{"formula": "KLiNb2O6", "sg": "No. 146", "xc": "DFT (PBEsol)", "remark": "doubtful: the cell and its end members may not have kept one structure", "excess enthalpy over a mechanical mixture of R-3 LiNbO3 and R-3 KNbO3 [meV atom⁻¹]": 17.16}